Calculated properties

When In3AlSe6 (P1) is calculated with r2SCAN+rVV10, the net magnetic moment μ is 0.00 μ_B/atom. We ran vdW-DF-cx on demicheleite-(Br) (BiSBr) and found that its net magnetic moment μ is 0.00 μ_B/atom. When K2Hg2SnSb (P-6m2) is calculated with r2SCAN (remark: the magnetic order is undecided), the net magnetic moment μ is 0.10 μ_B/atom. We ran r2SCAN on Ba2EuS6 (C2) (remark: the magnetic order is undecided) and found that its net magnetic moment μ is 0.78 μ_B/atom. We ran PBEsol on CaRh2Si2 (I4/mmm, tetragonal) and found that its net magnetic moment μ is 0.00 μ_B/atom. When KInBr2 (P4/mmm, tetragonal) is calculated with r2SCAN+rVV10, the net magnetic moment μ is 0.00 μ_B/atom. When Mg2PoI2 (R-3m) is calculated with HSE06+D3, the net magnetic moment μ is 0.00 μ_B/atom. We ran r2SCAN on ScBe2 (P6/mmm) and found that its net magnetic moment μ is 0.00 μ_B/atom. We ran r2SCAN+rVV10 on plumboselite (Pb3O2(SeO3)) (Cmc21) and found that its net magnetic moment μ is 0.00 μ_B/atom. We ran r2SCAN+rVV10 on ZrV2O6F2 (C2/m, monoclinic) and found that its net magnetic moment μ is 0.00 μ_B/atom. We ran HSE06+D3 on CuSH (P-3m1, trigonal) and found that its net magnetic moment μ is 0.00 μ_B/atom. When Ca3Pd (Cmcm) is calculated with PBEsol, the net magnetic moment μ is 0.00 μ_B/atom. We ran r2SCAN on Hg3ZnS2Cl4 (P63mc, hexagonal) and found that its net magnetic moment μ is 0.00 μ_B/atom. When LiInTe2 (R-3m, rhombohedral) is calculated with r2SCAN+rVV10, the net magnetic moment μ is 0.00 μ_B/atom. We ran r2SCAN on Ti4Rh3 (R-3, rhombohedral) and found that its net magnetic moment μ is 0.00 μ_B/atom. We ran r2SCAN on Ta3Si2 (P4/mbm, tetragonal) and found that its net magnetic moment μ is 0.00 μ_B/atom. We ran r2SCAN on Li5MgSi2 (P-4m2, tetragonal) and found that its net magnetic moment μ is 0.00 μ_B/atom. When Ni3MnO4 (Cmmm, orthorhombic) is calculated with HSE06, the net magnetic moment μ is 0.00 μ_B/atom. When Cs6W2MoO12 (C2/m, monoclinic) is calculated with r2SCAN, the net magnetic moment μ is 0.00 μ_B/atom. When BaBiN (Pmmn, orthorhombic) is calculated with r2SCAN+rVV10, the net magnetic moment μ is 0.00 μ_B/atom. We ran r2SCAN on LiSn (P4/mmm, tetragonal) and found that its net magnetic moment μ is 0.00 μ_B/atom. When TlSmS2 (R-3m, rhombohedral) is calculated with r2SCAN+rVV10 (remark: 4f moments left out), the net magnetic moment μ is 0.00 μ_B/atom. When Na3VSeS3 (Cc, monoclinic) is calculated with r2SCAN+rVV10, the net magnetic moment μ is 0.00 μ_B/atom. We ran r2SCAN on LaReCN2 (P4/mmm) and found that its net magnetic moment μ is 0.00 μ_B/atom.